Computed values

subsurface B interstitial in Mo(100), 1.3 × 10¹⁴ B atoms/cm², most stable position down to a depth of 2.15 Å by rev-vdW-DF2 (remark: this method missed its lab check on pure metals; a host atom moved far off its site; metastable, as a structure with a displaced host atom lies lower) → incorporation energy of B with μ_B = E(BH3) − 3/2 E(H2) (gas-phase molecules, negative when exothermic) -0.74 eV, E_rel with respect to B_ads 1.58 eV